{"formula": "TiTa2W5", "sg": "I4/mmm", "xc": "DFT (r2SCAN)", "formation energy [eV atom⁻¹]": 0.0}
{"formula": "BaRhGe2", "sg": "Cmcm", "xc": "DFT (r2SCAN)", "interband contribution to ε_2 at 3 eV": 8.6, "interband contribution to ε_2 at 5 eV": 7.3}
{"formula": "Au4InBi", "sg": "F-43m", "xc": "DFT (r2SCAN)", "DOS at E_F with SOC [per eV per atom]": 0.29}
{"formula": "Ag2As3Se6", "sg": "C2/m", "xc": "DFT (r2SCAN)", "unscreened intraband plasma energy [eV]": 3.13, "smallest principal Drude plasma energy ħω_p [eV]": 2.40, "lowest plasmon energy ħω_pl [eV]": 18.12, "solar absorptivity of the opaque material [%]": 50, "VLT (10 nm film) [%]": 15, "hyperbolic bandwidth [eV]": 0.00}